Calculated properties

According to r2SCAN meta-GGA, Cd3TeSe2 [Cmc2_1, orthorhombic] has a density of 5.574 g/cm³, a mean distance to the nearest neighbour of 2.688 Å, a lattice constant a of 4.439 Å, a lattice constant b of 23.06 Å, a lattice constant c of 7.247 Å and a mean distance from Te to its 4 nearest neighbours of 2.812 Å.